First-principles data

At the r2SCAN+rVV10 level, Cu2ZrTe3 [#12] shows a stiffness matrix element C44 of 26.6 GPa, a stiffness matrix element C55 of 20.3 GPa, a stiffness matrix element C66 of 23.3 GPa, a stiffness matrix element C15 of 11.8 GPa, a stiffness matrix element C25 of 4.1 GPa and a stiffness matrix element C35 of 1.9 GPa. According to r2SCAN, LaScSn [#139] has a number of electrons in occupied 5d states per La atom of 2.2, a barycentre of the filled part of the La 5d band referenced to the Fermi energy of -1.46 eV, a number of electrons in occupied 4f states per La atom of 0.1, a barycentre of the filled part of the La 4f band referenced to the Fermi energy of -1.18 eV, a number of electrons in occupied 3d states per Sc atom of 1.7 and a barycentre of the filled part of the Sc 3d band referenced to the Fermi energy of -1.25 eV.